DFT results

Formula	Symmetry	Method	Remark	Result
cubic TiFeRuRh	F-43m	r2SCAN	-	C_abs/V of a small sphere in water (400–700 nm) 7.3 μm²/μm³; C_abs/V of a small sphere in water (700–1350 nm) 3.2 μm²/μm³
hexagonal Sc8CoZn3	P6_3mc	r2SCAN	-	average Bader charge of Sc 1.29 e; average Bader charge of Co -3.13 e; average Bader charge of Zn -2.39 e
orthorhombic NiPd3Cu4	Immm	r2SCAN	-	ρλ along the worst axis 13.0 ×10⁻¹⁶ Ω m²; spin polarization of the current 22 %
monoclinic PmSmHo2N4	P2/m	r2SCAN	4f levels left out	convex hull distance ΔE_hull 19 meV atom⁻¹; density ρ 9.24 g/cm^3
YbZnPb	P63mc	r2SCAN	-	average Bader volume per Yb atom 18.1 Å^3; average Bader volume per Zn atom 20.2 Å^3; average Bader volume per Pb atom 33.8 Å^3
monoclinic Tl2NbI4Br2	C2/m	HSE06	-	calculated energy gap 1.3 eV
monoclinic FrNb(PO4)2	C2/m	r2SCAN shifted to the HSE06 gap	-	n∞ 1.73; electronic dielectric constant 3.00; 589 nm refractive index 1.77; double refraction at long wavelengths 0.031; birefringence (λ = 589 nm) 0.040; Abbe no. 25
monoclinic Cu3Ag7	Cm	r2SCAN	-	number of 3d electrons per copper atom in filled states 9.8; occupied Cu 3d band center relative to the Fermi level -2.65 eV; number of 4d electrons per silver atom in filled states 9.9; occupied Ag 4d band center relative to the Fermi level -4.88 eV
monoclinic La2Mg6Ag	C2/m	r2SCAN	-	real part of the relative permittivity at 633 nm -9.6; imaginary part of the dielectric function at 633 nm 20
orthorhombic CrFe14Ge	Cmmm	r2SCAN	-	formation energy from the elements 0.0 eV per atom
RbCdRhCl6	P312	r2SCAN+rVV10	-	conduction-band density-of-states effective mass 13 m0; conduction-band effective DOS at room temperature 1.1e+21 cm⁻³; E_CB2 − E_CB1 0.01 eV; hole effective mass 7.9 m0; hole density-of-states effective mass 13 m0; NV (300 K) 1.2e+21 cm⁻³
monoclinic CoPt2Ge4	C2/m	r2SCAN	-	elastic stiffness C11 304 GPa; elastic stiffness C12 78.2 GPa; elastic stiffness C13 88.6 GPa; elastic stiffness C22 159 GPa; elastic stiffness C23 112 GPa; elastic stiffness C33 249 GPa